{"compound": "GePdTi", "space_group": "P6̄m2, #187", "system": "(112̄0) surface, 6.4 Å film", "method": "r2SCAN", "density of states within about 0.2 eV of the Fermi energy [states/eV per atom]": 0.706}
{"compound": "Ag₂AlLa₈", "space_group": "C2/m, #12", "system": "(110) surface, 9.8 Å film", "method": "r2SCAN", "work function φ [eV]": 2.69}
{"compound": "CoIr₂W", "space_group": "Ama2, #40", "method": "PBEsol", "cell volume per atom [Å^3/atom]": 13.4}
{"compound": "CoCu2", "space_group": "Fm-3m", "system": "(111) surface, 9.4 Å film", "method": "PBEsol", "avg. NN distance rNN [Å]": 2.321, "slab thickness between the outermost nuclei [Å]": 7.355, "min. internuclear distance [Å]": 2.272}
{"compound": "N₃ScW", "space_group": "P2₁/m, #11", "system": "(001) surface, 15.0 Å film", "method": "HSE06", "avg. NN distance rNN [Å]": 1.905, "slab thickness between the outermost nuclei [Å]": 13.31, "min. internuclear distance [Å]": 1.785}
{"compound": "Br₄PdTl₂", "space_group": "P4/mmm, #123", "system": "neutral Br antisite on the Tl site (Br_Tl), 28-atom cell, from the pure elements", "method": "r2SCAN", "defect formation energy [eV]": 3.21}
{"compound": "CoW₂", "space_group": "I4/mcm, #140", "system": "(101) surface, 9.2 Å film", "method": "r2SCAN", "avg. NN distance rNN [Å]": 2.449, "slab thickness between the outermost nuclei [Å]": 7.668, "min. internuclear distance [Å]": 2.349}
{"compound": "Rh4Pt", "space_group": "I4/m", "method": "PET-OMat-S (machine-learned potential)", "incompressibility [GPa]": 245}
{"compound": "B₃KS₅", "space_group": "P1, #1", "system": "As-on-S substitution (As_S) (site 2 of 5), 1 in 20", "method": "PBEsol", "total spin magnetic moment of the cell [μB]": 0.999, "maximum local spin moment [μB]": 0.314}
{"compound": "Cd₅S₄Se₂Zn", "space_group": "Pmm2, #25", "system": "neutral S vacancy (V_S) (site 2 of 3), 24-atom cell", "method": "r2SCAN", "average outward displacement of the defect's nearest neighbors [Å]": -0.288, "maximum host-atom displacement [Å]": 0.550}
{"compound": "FeSiTi", "space_group": "P6̄2m, #189", "method": "r2SCAN", "density of states within about 0.4 eV of the Fermi energy [states/eV per atom]": 0.583, "spin polarization near EF [%]": 16.47, "maximum local spin moment [μB]": 1.320}
{"compound": "GeTe₃Ti", "system": "neutral Te vacancy (V_Te) in a sheet, 30-atom cell, from the pure elements", "method": "r2SCAN", "remark": "doubtful: the cells may be in different spin or electronic states, so their differences needn't come from the stated change", "defect formation energy [eV]": 0.79}
{"compound": "AsPtSb", "space_group": "P2₁3, #198", "method": "PBEsol", "incompressibility [GPa]": 136}
{"compound": "C₃Nb₂Zr", "space_group": "Immm, #71", "system": "neutral N interstitial (Nᵢ), 30-atom cell, from the pure elements", "method": "HSE06", "remark": "doubtful: it includes the strain energy of another functional's geometry", "defect formation energy [eV]": 3.20}
{"compound": "GaS₈Ti₄", "space_group": "F4̄3m, #216", "system": "(001) surface, 4.9 Å film", "method": "PBEsol", "surface energy γ [J/m²]": 0.44}
{"compound": "FeSi₂", "space_group": "Cmce, #64", "system": "Li-on-Si substitution (Li_Si) (site 1 of 2), 1 in 16", "method": "LDA", "remark": "doubtful: the moment doesn't fit the electron count, so bands are partly filled on this k-mesh", "total spin magnetic moment of the cell [μB]": 1.2, "maximum local spin moment [μB]": 0.614}